When gaseous AlCpMe2 (name: (cyclopentadienyl)dimethylaluminium) is calculated with B2GP-PLYP-D3(BJ)//ωB97X-D3(BJ) (remark: not checked against measurements), the vertical ionization energy is 8.13 eV and the IP_ad is 7.93 eV.
When an O atom (bonded to 2 In and 1 Ga; 2.54 Å from the defect) at interstitial H (charge -1; as H on metal; nearest metals In at 1.8 Å, In at 2.0 Å, Ga at 2.8 Å, In at 3.0 Å and In at 3.6 Å) in amorphous InGaO_x (In/Ga = 1/2) is calculated with r²SCAN (remark: not checked against measurements; a learned potential made the glass; usually not the lowest form at this charge; includes a lasting rearrangement of the glass; without the cell's charged background, about 0.2 eV higher per unit of positive charge; with the core hole its sign may differ), the initial-state O 1s core-level binding energy shift relative to the O average in the defect-free film is -0.83 eV and the initial-state contribution to the O 1s binding energy shift, referenced to the same atom with no defect present is -0.57 eV.
We ran ωB97M-V//ωB97X-D3(BJ) on the gas-phase dissociative electron attachment e⁻ + AsH(tBu) → AsH + tBu⁻ (remark: not checked against measurements) and found that its reaction threshold energy from thermochemistry at 0 K is 2.36 eV.
When Y-substituted rutile TiO₂ (8-f.u. supercell, 2 Y_Ti, 1 oxygen vacancy) (lowest arrangement found, (110) film at +2% biaxial strain, space group Imm2, the ideal rutile cell's axes a ≤ b, single domain at 0 K and fixed strain) is calculated with LDA (remark: the same calculation in r2SCAN+rVV10 missed its lab check; for one orientation of the dopants; undoped rutile TiO2 comes out much too soft), the ⟨εs⟩ is 48.6, the static dielectric constant εs normal to the film plane is 14.5, the static dielectric constant along a is 47.0, the static dielectric constant along b is 47.0 and the static permittivity parallel to the c axis is 51.8.
When a Zn atom (bonded to 4 O; 3.71 Å from the defect) at interstitial H (charge -1; as H on metal; nearest metals Zn at 1.7 Å, Zn at 1.7 Å, Zn at 2.6 Å, Ga at 2.6 Å and Zn at 3.4 Å) in amorphous GaZnO_x (Ga/Zn = 1/2) is calculated with LAK on r2SCAN geometries (remark: such values missed their lab check; a learned potential made the glass; usually not the lowest form at this charge), the ⁶⁷Zn quadrupolar coupling constant C_Q is 22.0 MHz.
When the reaction cyclo[C(C(C)(CH2))CH(O)CC(C)CHCH]* → CH2C(C)CCHCHC(C)CCHO* on Ru(0001) is calculated with harmonic transition-state theory on optB88-vdW//rev-vdW-DF2 (remark: the same calculation in rev-vdW-DF2 missed its lab check on barriers), the log10 k_fwd (s⁻¹) at 200 °C is 8.0, the log10 k_fwd (s⁻¹) at 300 °C is 9.0, the log10 k_fwd (s⁻¹) at 400 °C is 9.7 and the decadic logarithm of the backward rate coefficient in s⁻¹ at 300 °C is 3.3.
We ran r2SCAN ΔSCF on r2SCAN+rVV10 geometries on an N atom (in C6H18HfN3; bonded to 2 C and Hf, and to In of the surface) of the adsorbed product of the step Hf(NMe2)4 → Hf(NMe2)3* + NMe2* on bare InP (110) substrate (coverage 0.68 per nm²) (remark: not checked against measurements; the product may have lower forms) and found that its N 1s core-level shift with respect to N bound to 2 C and Hf in gas-phase Hf(NMe2)4 is 0.65 eV, its initial-state (IS) shift of the N 1s core-electron binding energy from that of N attached to 2 C and Hf in gaseous Hf[N(CH₃)₂]₄ is 2.33 eV and its N 1s binding-energy shift due to final-state effects, relative to nitrogen bonded to 2 C and Hf in gaseous tetrakis(dimethylamido)hafnium is -1.68 eV.
We ran harmonic transition-state theory on RPBE//rev-vdW-DF2 on the reaction Cu(hfac)(vtms)* → Cu(vtms)* + hfac* on Al-terminated θ-CuAl2(001) precovered with 21.9 Cu per nm² (1.83 nm² cell, hfac: hexafluoroacetylacetonate, vtms: vinyltrimethylsilane, SiC5H12) (remark: the surface itself rearranges; the layer rearranges into a lower form than its reference; it may split as it lands; the saddle has no imaginary mode on a rigid slab; counts from the reactant's rearranged layer; the layer is metastable; may be too fast, as any rise to the separated fragments isn't counted; the reactant is unbound in this method, so this means little) and found that its log10 k_fwd (s⁻¹) at 200 °C is 12.8, its log10 k_fwd (s⁻¹) at 300 °C is 12.7 and its log10 k_fwd (s⁻¹) at 400 °C is 12.7.